r2SCAN run on Ca₃In₂Mg [#65] finished: 450 nm reflectance = 60 %, 550 nm reflectance = 59 %, 633 nm reflectance = 55 %, 650 nm reflectance = 54 %
r2SCAN run on AgCuY [#14] finished: 450 nm reflectance = 48 %, 550 nm reflectance = 59 %, 633 nm reflectance = 65 %, 650 nm reflectance = 66 %
r2SCAN run on Co₈Mn₃Si₅ [#221] finished: 450 nm reflectance = 45 %, 550 nm reflectance = 39 %, 633 nm reflectance = 42 %, 650 nm reflectance = 41 %
r2SCAN run on HfNiY [#129] finished: 450 nm reflectance = 46 %, 550 nm reflectance = 46 %, 633 nm reflectance = 50 %, 650 nm reflectance = 50 %
r2SCAN run on AuIr₂Sc₄ [#166] finished: 450 nm reflectance = 38 %, 550 nm reflectance = 52 %, 633 nm reflectance = 51 %, 650 nm reflectance = 51 %
r2SCAN run on CeEu₂Si₄ [#71] finished: 450 nm reflectance = 42 %, 550 nm reflectance = 41 %, 633 nm reflectance = 40 %, 650 nm reflectance = 41 %
r2SCAN run on Co₄YZr [#216] finished: 450 nm reflectance = 61 %, 550 nm reflectance = 61 %, 633 nm reflectance = 59 %, 650 nm reflectance = 59 %
r2SCAN run on SmRuSi [P4/nmm] finished: 450 nm reflectance = 46 %, 550 nm reflectance = 46 %, 633 nm reflectance = 40 %, 650 nm reflectance = 42 %
r2SCAN run on Fe₄Ir [#87] finished: 450 nm reflectance = 51 %, 550 nm reflectance = 54 %, 633 nm reflectance = 57 %, 650 nm reflectance = 58 %
r2SCAN run on CaAu8Zn4 [I4/mmm] finished: 450 nm reflectance = 73 %, 550 nm reflectance = 78 %, 633 nm reflectance = 79 %, 650 nm reflectance = 79 %
r2SCAN+rVV10 run on IrSe₈Ti₃ [#166] finished: 450 nm reflectance = 31 %, 550 nm reflectance = 33 %, 633 nm reflectance = 42 %, 650 nm reflectance = 41 %
r2SCAN run on CrFe₃ [#71] finished: 450 nm reflectance = 56 %, 550 nm reflectance = 55 %, 633 nm reflectance = 56 %, 650 nm reflectance = 57 %
r2SCAN run on AuCuHfTi [#99] finished: 450 nm reflectance = 55 %, 550 nm reflectance = 57 %, 633 nm reflectance = 55 %, 650 nm reflectance = 53 %
r2SCAN run on Ca₂Ge₂NNi₂ [#12] finished: 450 nm reflectance = 42 %, 550 nm reflectance = 47 %, 633 nm reflectance = 49 %, 650 nm reflectance = 50 %
r2SCAN run on AuGa₁₀La₂ [#139] finished: 450 nm reflectance = 64 %, 550 nm reflectance = 61 %, 633 nm reflectance = 63 %, 650 nm reflectance = 63 %
r2SCAN run on Ag₅Ca₂Zn₅ [#47] finished: 450 nm reflectance = 66 %, 550 nm reflectance = 76 %, 633 nm reflectance = 79 %, 650 nm reflectance = 80 %
r2SCAN run on GeSc₄Se₃ [#65] finished: 450 nm reflectance = 30 %, 550 nm reflectance = 38 %, 633 nm reflectance = 32 %, 650 nm reflectance = 31 %
r2SCAN run on InNb₂Ru₂ [#63] finished: 450 nm reflectance = 59 %, 550 nm reflectance = 59 %, 633 nm reflectance = 58 %, 650 nm reflectance = 57 %
r2SCAN run on NbRhRuZn [#216] finished: 450 nm reflectance = 59 %, 550 nm reflectance = 53 %, 633 nm reflectance = 55 %, 650 nm reflectance = 55 %
r2SCAN+rVV10 run on SbSe2 [Cmcm] finished: 450 nm reflectance = 60 %, 550 nm reflectance = 56 %, 633 nm reflectance = 56 %, 650 nm reflectance = 55 %
r2SCAN run on Nb₃WZr₂ [#166] finished: 450 nm reflectance = 64 %, 550 nm reflectance = 63 %, 633 nm reflectance = 61 %, 650 nm reflectance = 60 %
r2SCAN run on Ti2SnC MAX phase [P63/mmc] finished: 450 nm reflectance = 48 %, 550 nm reflectance = 48 %, 633 nm reflectance = 46 %, 650 nm reflectance = 47 %
r2SCAN run on In3Ga4 [I4/mmm] finished: 450 nm reflectance = 92 %, 550 nm reflectance = 92 %, 633 nm reflectance = 92 %, 650 nm reflectance = 92 %
r2SCAN run on CGe₂Sc₂Ti₂ [#139] finished: 450 nm reflectance = 46 %, 550 nm reflectance = 47 %, 633 nm reflectance = 47 %, 650 nm reflectance = 47 %
r2SCAN run on LaRh₂Zn₃ [#191] finished: 450 nm reflectance = 52 %, 550 nm reflectance = 57 %, 633 nm reflectance = 60 %, 650 nm reflectance = 62 %
r2SCAN run on AgPdSe2 [R-3m] finished: 450 nm reflectance = 65 %, 550 nm reflectance = 75 %, 633 nm reflectance = 74 %, 650 nm reflectance = 74 %
r2SCAN run on Au₃Ca₂Ge₄In [#115] finished: 450 nm reflectance = 51 %, 550 nm reflectance = 50 %, 633 nm reflectance = 51 %, 650 nm reflectance = 51 %
r2SCAN run on Au₅Ca₃ [#189] finished: 450 nm reflectance = 55 %, 550 nm reflectance = 55 %, 633 nm reflectance = 57 %, 650 nm reflectance = 58 %
r2SCAN run on Ba₂Pt₃Sr₂ [#12] finished: 450 nm reflectance = 39 %, 550 nm reflectance = 33 %, 633 nm reflectance = 33 %, 650 nm reflectance = 34 %
r2SCAN run on AlGaMg [#216] finished: 450 nm reflectance = 76 %, 550 nm reflectance = 61 %, 633 nm reflectance = 56 %, 650 nm reflectance = 56 %
r2SCAN run on CuNb₂Ni₃ [#194] finished: 450 nm reflectance = 57 %, 550 nm reflectance = 63 %, 633 nm reflectance = 67 %, 650 nm reflectance = 67 %
r2SCAN run on Mg₄S₅Y [#139] finished: 450 nm reflectance = 16 %, 550 nm reflectance = 11 %, 633 nm reflectance = 7 %, 650 nm reflectance = 7 %